## FeNbO4 (space group I41md)
r2SCAN meta-GGA results
density ρ: 5.31 g/cm³
E_hull (compound itself excluded from the hull): 32 meV per atom
energy of cohesion: 6.10 eV/atom

## monoclinic GaP₂H₃ (space group #9)
r2SCAN meta-GGA results
density ρ: 2.29 g/cm³
E_hull (compound itself excluded from the hull): 77 meV per atom
energy of cohesion: 2.89 eV/atom

## triclinic Co₂O₂(OH)₂·H₂O (space group #1), no spin
r2SCAN+rVV10 results
density ρ: 3.79 g/cm³
energy of cohesion: 4.21 eV/atom

## triclinic Sc₂(SO₃)(SO₄)₂ (space group #2)
r2SCAN meta-GGA results
density ρ: 2.66 g/cm³
E_hull (compound itself excluded from the hull): 41 meV per atom
energy of cohesion: 5.23 eV/atom